DFT results

formula  space group  system  theory  remark  result
gaseous Al(O2CH)3  -  name: tris(formato)aluminium  ωB97M-V without VV10//ωB97X-D3(BJ)  not checked against measurements  mean static electronic polarizability 10.0 Å³
m-HfO<sub>2</sub> (P21/c) with Si on 6.25% of cation sites, layered dopant ordering in contiguous cation planes normal to the polar-phase c axis  -  σ = 0, Hf<sub>30</sub>Si<sub>2</sub>O<sub>64</sub> supercell  PBEsol  not checked against measurements  calculated band gap (counting any defect levels) 3.90 eV
bilayer heterostructure of H-WSTe atop MoSe<sub>2</sub> (stacking sequence AbA CaC, Te-W-S with Te at the interface)  -  site order bottom to top, uppercase = anion, coherently strained layers  rev-vdW-DF2 with spin-orbit coupling  not checked against measurements  valence band maximum relative to the vacuum above (at 0.06 of the way from Γ to K) -5.939 eV; share of the valence band maximum on layer 1 from the bottom 3 %; share of the valence band maximum on layer 2 from the bottom 97 %; conduction band minimum relative to the vacuum above (at K) -5.329 eV; share of the conduction band minimum on layer 1 from the bottom 100 %; share of the conduction band minimum on layer 2 from the bottom 0.00 %
SiO<sub>2</sub> film on a relaxed Si<sub>0.25</sub>Ge<sub>0.75</sub>(001) substrate  -  O atom (bonded to 2 Si at 1.61 Å with an angle of 131°; 5.0 Å into the amorphous SiO2 from the interface) in a stack  r2SCAN ΔSCF on HSE06 geometries  atoms' shifts narrowly missed their lab check; one small model of the interface; the alloy is an ordered stand-in  core-level O 1s binding-energy shift (relative to the mean line inside the amorphous SiO2) -0.05 eV
gas-phase reaction HfCl4 + Si(OSiH3)3 → HfCl3 + SiCl(OSiH3)3  -  second reactant: a molecular model of an E′ centre, which is a threefold Si with an unpaired electron; surface modeled: silica  ωB97M-V//ωB97X-D3(BJ)  not checked against measurements; strong spin-orbit coupling is left out  reaction enthalpy at 298 K -11.4 kJ/mol; Gibbs energy of reaction at 100 °C and 1 bar -12.5 kJ/mol; Gibbs energy of reaction at 200 °C and 1 bar -12.8 kJ/mol; Gibbs energy of reaction at 300 °C and 1 bar -13.0 kJ/mol; Gibbs energy of reaction at 400 °C and 1 bar -13.2 kJ/mol
bare W(110)  -  Cl atom (in C10H9ClHf; bonded to Hf, and to 2 W of the surface) of reacted HfCp2Cl2 (split into C10H9ClHf (on W), H (on W) and Cl (on W)), coverage 0.88 per nm²  r2SCAN on r2SCAN+rVV10 geometries  other products may be lower  Bader charge of Cl (ground state) -0.68 e; Bader charge of Cl (with the core hole, counting its charge) -0.12 e; adsorbate's gain of Bader electrons with the core hole (which overstates the charge transfer) 0.62
amorphous solid PtSi  -  quenched from the melt  PBEsol  a learned potential made the glass  density of states at the Fermi level 0.30 states/(eV atom); energy above the Pnma crystal 0.203 eV/atom
fluorine substituting for oxygen in amorphous indium gallium zinc oxide (In:Ga:Zn = 2:1:3)  -  O site originally coordinated by four In atoms at 2.15, 2.18, 2.22 and 2.28 Å  HSE06 (relaxed in HSE06)  a learned potential made the glass; not checked against measurements; one site in one model  reaction energy of filling the O vacancy (negative if favourable) (from ½F2, charge +2 when empty and +1 when filled, Fermi level at the conduction band minimum) -3.91 eV
(110)-oriented CoSi<sub>2</sub> (calcium fluoride structure) with adsorbed hydrogen at one atom per surface cell  -  surface area per cell: 120 Å²  PBEsol + Boltzmann transport  the same calculation in r2SCAN missed its lab check on pure metals; the bare face reconstructs in this cell  diffuseness 1 - p of electron scattering (share of drift momentum lost, 0 if specular) 0.466; added resistivity times thickness per surface of a thick film (averaged over current directions) 7.90 μΩ cm nm; added resistivity times thickness per surface of a thick film (current along [1-10]) 6.04 μΩ cm nm; added resistivity times thickness per surface of a thick film (current along [001]) 9.80 μΩ cm nm; diffuse-scattering cross-section per defect 19.6 Å²; rise in resistivity times thickness over the clean surface's, scaled to one defect per nm² 3.32 μΩ cm nm
wurtzite-type GaN with zinc substituted on 12.5% and molybdenum on 4.17% of the cation sites  -  σ = 0, monodomain, single SQS configuration, Ga<sub>40</sub>Zn<sub>6</sub>Mo<sub>2</sub>N<sub>48</sub>  LDA  not checked against measurements; the gap is narrow, which makes responses unsure  elastic constant C11 332 GPa; elastic constant C12 136 GPa; elastic constant C13 102 GPa; elastic constant C33 352 GPa; elastic constant C44 84 GPa
amorphous InGaZnO4 of low density (5.24 g/cm³)  -  Zn atom (bonded to 5 O; 2.88 Å from the defect) at interstitial H (charge +1; as a hydroxyl; nearest metals Ga at 2.4 Å, Zn at 2.7 Å, Zn at 2.9 Å, Zn at 2.9 Å and Ga at 3.1 Å)  r2SCAN  such values missed their lab check; a learned potential made the glass  quadrupole coupling C_Q of ⁶⁷Zn 26.7 MHz; field-gradient asymmetry η 0.56
AgCl(100) facet  -  reaction Ag(NMe2)* → Ag vacancy + Ag(NMe2)(g) at a top Ag atom (originally bonded to 4 Cl), periodic surface cell, 1.81 nm² in area  HSE06-D3(BJ)//r2SCAN+rVV10  not checked against measurements; includes a rearrangement of the surface; the whole slab distorted, so it may not be the real surface  desorption energy of the etch product 3.03 eV
substitutional fluorine defect (F_O) in a junction of orthorhombic Hf<sub>0.5</sub>Zr<sub>0.5</sub>O<sub>2</sub> between two W(001) slabs  -  d = 2.1 Å from the electrode's outermost plane, interface 1, 2 Hf + 1 W coordination, 7.5×10¹³ cm^-2  PBEsol  one site in one model; not checked against measurements  formation energy at the electrode's Fermi level (against F2 molecules and O2 molecules) 0.64 eV
solid CH3BCl5NSi (SMILES CN(B(Cl)Cl)[Si](Cl)(Cl)Cl)  -  molecular crystal, space group P21/m, Z = 2 in the primitive cell  r2SCAN+rVV10//rev-vdW-DF2  the same calculation in rev-vdW-DF2 missed its lab check on differences between like compounds; melting and decomposition are ignored  log10 of the vapor pressure in Pa (0 °C) 0.5; log10 of the vapor pressure in Pa (25 °C) 1.7; log10 of the vapor pressure in Pa (50 °C) 2.8; log10 of the vapor pressure in Pa (100 °C) 4.4; sublimation temperature at a vapor pressure of 1 Torr 307 K
amorphous TiO<sub>2</sub> with 4.1 OH per 100 Å² of surface  -  (benzene)(1,3-cyclohexadiene)ruthenium adsorbed, at a gas pressure of 10 Pa, in a 1.46 nm² simulation cell  transition-state theory on optB88-vdW//r2SCAN+rVV10  not checked against measurements; one patch of a glass that a learned potential made  log10 of the equilibrium fractional coverage by the intact molecule, ignoring reactions (250 °C) -2.6
zinc-blende aluminum arsenide  -  Zn atom occupying an Al lattice site  DD-RSH-CAM  this charge state isn't settled  distance from the Zn atom to its nearest neighbour, As (charge 0) 2.45 Å; displacement of the Zn atom from the lattice site (charge 0) 0.06 Å; distance from the Zn atom to its nearest neighbour, As (charge -1) 2.47 Å; displacement of the Zn atom from the lattice site (charge -1) 0.00 Å
clean NiAl(110)  -  N atom (bonded to 2 C and Si) of intact adsorbed SiH3(NiPr2), adsorbed at a surface density of 1.08 × 10¹⁴ per cm²  PBEsol ΔSCF on r2SCAN+rVV10 geometries  its lab check passed, but had no case like this; partly dissociated, with a bond stretched by over 18%  core-level N 1s binding energy (from the Fermi level, calibrated to one measured line) 398.21 eV
the gas-phase reaction SiF3(iPr-amd) → SiF3 + iPr-amd  -  iPr-amd: N,N'-diisopropylacetamidinato  PBE0-D3(BJ)  -  shortest Si-N distance to the leaving ligand in the reactant 1.797 Å; longest Si-N distance to the leaving ligand in the reactant 1.971 Å; total Wiberg-Mayer bond order to the leaving ligand 1.07; Bader charge on the leaving ligand in the reactant -0.70 e; electronic dissociation energy to unrelaxed fragments 547 kJ/mol
amorphous Al<sub>2</sub>O<sub>3</sub> film surface carrying 7.2 fluorine atoms per nm²  -  reaction Al* + 3 F* + 2 Hhfac(g) → Al vacancy + AlF(hfac)2(g) + 2 HF(g) at a top Al atom (originally bonded to 2 O and 2 F), periodic surface cell, 1.11 nm² in area  ωB97M-V//r2SCAN+rVV10  r2SCAN+rVV10 missed its lab check on which materials etch; one patch of a glass that a learned potential made; the surface is metastable, as it has a lower form  overall reaction energy per atom removed 2.08 eV
gas-phase reaction WEtCl5 → WCl5 + Et  -  -  a collision-limit estimate on CCSD(T)//PBE0-D3(BJ)  not checked against measurements; spin-orbit coupling is treated only roughly  log10 of an upper bound on the high-pressure rate constant in s⁻¹ (200 °C) 9.0; log10 of an upper bound on the high-pressure rate constant in s⁻¹ (300 °C) 10.8; log10 of an upper bound on the high-pressure rate constant in s⁻¹ (400 °C) 12.0
2H-aluminum nitride  -  Cd atom occupying an Al lattice site, lowest formation energy configuration for each q  HSE06  not checked against measurements  change in formation energy at a hydrostatic volume change of -1.5% (charge -1, Fermi level at the valence band top) 207 meV; change in formation energy at a hydrostatic volume change of +1.5% (charge -1, Fermi level at the valence band top) -203 meV; change in formation energy at -2% biaxial strain in the (001) plane (charge -1, Fermi level at the valence band top) 563 meV; change in formation energy at +2% biaxial strain in the (001) plane (charge -1, Fermi level at the valence band top) -589 meV; change in formation energy at -1% strain under uniaxial stress along [100] in the most favourable orientation (charge -1, Fermi level at the valence band top) 105 meV; change in formation energy at +1% strain under uniaxial stress along [100] in the most favourable orientation (charge -1, Fermi level at the valence band top) -108 meV
gaseous Si3H8  -  name: trisilane  B2GP-PLYP-D3(BJ)//ωB97X-D3(BJ)  not checked against measurements; the ion is at best metastable  adiabatic electron affinity -0.25 eV; anion vertical detachment energy 0.78 eV
β-gallium oxide  C2/m  F atom occupying an O lattice site complexed with an O vacancy defect, lowest formation energy configuration for each q  r2SCAN  the pair may not be bound; its two charges lie on unlike sites or axes; not checked against measurements  transition level above valence band (+3/+1) 1.33 eV; pressure coefficient of the transition level's height above the valence band (+3/+1) -19 meV/GPa; pressure coefficient of the transition level's depth below the conduction band (+3/+1) 64 meV/GPa
cubic cobalt monosilicide  P2<sub>1</sub>3  randomly distributed substitutional C on Si sites, c = 12.0/100 per lattice site, or 24% relative to Si sites only  r2SCAN on PBEsol geometries  many defects may have changed form on relaxing; not fully relaxed  density of states at the Fermi level 0.27 states/(eV atom)